Calculated properties

Within DFT-r2SCAN, HfZr2O3 (P-62c) is found to have a volume per atom of 12.7 Å³ per atom.
rhombohedral B6P(10-11)/orthorhombic BiInO3(010) was studied in r2SCAN+rVV10 with HSE06 band edges, where its Ev(film) - Ev(substrate) equals 1.47 eV and its Ec(film) - Ec(substrate) equals 0.832 eV.
Within r2SCAN+rVV10 with HSE06 band edges, cubic MgAl2O4(110) with a fcc Pt(110) overlayer (remark: this method failed a lab check: a barrier's change between two metals on one substrate) is found to have an Ec − EF at the interface of 4.21 eV and an EF − Ev at the interface of 3.06 eV.
Within r2SCAN+rVV10, Pm-3m RuAl(110) on F-43m ZnS(110) (remark: this method failed a lab check: work of separation) is found to have a work of separation of 2.02 J/m².
Within r2SCAN+rVV10, perovskite GdGaO3(100) covered by orthorhombic YAlO3(001) is found to have a work of separation of 3.61 J/m², a minimum distance across the interface d_min of 1.89 Å and a potential step due to the interface dipole of 0.279 eV.
tetragonal ZrO2(001) covered by L12 ScRh3(100) was studied in r2SCAN+rVV10, where its minimum distance across the interface d_min equals 2.01 Å and its potential step due to the interface dipole equals 0.336 eV.
Fm-3m TaC(100) on Pm-3m ScRh3(100) was studied in r2SCAN+rVV10, where its work of separation equals 3.53 J/m², its minimum distance across the interface d_min equals 2.20 Å and its work function difference (film minus the substrate) equals -1.42 eV.
Within r2SCAN+rVV10, chalcopyrite CuBS2(101) covered by monoclinic ZnWO4(110) is found to have a work of separation of 0.733 J/m², a minimum distance across the interface d_min of 1.42 Å and a potential step due to the interface dipole of -0.192 eV.
hexagonal praseodymium gallium silicide PrGaSi (P-6m2) was studied in DFT-r2SCAN, where its rigidity modulus equals 55 GPa and its tensile modulus equals 136 GPa.
F-43m CdS(110) on P21/c As2S3(010) was studied in r2SCAN+rVV10, where its work of separation equals 0.348 J/m², its minimum distance across the interface d_min equals 3.01 Å and its potential step due to the interface dipole equals 0.522 eV.
cubic MgAl2O4(110)/cubic SrTiO3(110) was studied in r2SCAN+rVV10 with HSE06 band edges, where its Ev(film) - Ev(substrate) equals -0.439 eV and its Ec(film) - Ec(substrate) equals 3.50 eV.
Within r2SCAN+rVV10, cubic BAs(111)B covered by fcc Ag(111), coincidence cell 2 (remark: this method failed a lab check: work of separation) is found to have a work of separation of 1.46 J/m².
Within r2SCAN+rVV10, fcc Pb(100) covered by L12 NbIr3(100) is found to have a work of separation of 3.22 J/m², a minimum distance across the interface d_min of 2.74 Å and a work function difference (film minus the substrate) of 1.13 eV.
zinc-blende AlSb(110) with a bcc W(110) overlayer was studied in r2SCAN+rVV10 with HSE06 band edges (remark: this method failed a lab check: a barrier's change between two metals on one substrate), where its Ec − EF at the interface equals 0.596 eV and its EF − Ev at the interface equals 0.959 eV.
the junction between InxGa1−xAs (x = 0.8125) and In0.1875Al0.8125As0.6875Sb0.3125 (substrate: InP(001)) was studied in HSE06 + SOC, where its Ec(second layer) - Ec(first layer) equals 1.07 eV, its Ev(first layer) - Ev(second layer) equals 0.134 eV, its theoretical bandgap of the first layer equals 0.421 eV and its theoretical bandgap of the second layer equals 1.62 eV.
trigonal ordered KBa0.5Ca0.5NbO4 (P-3m1) was studied in DFT-r2SCAN, where its ΔHf equals -2.90 eV per atom.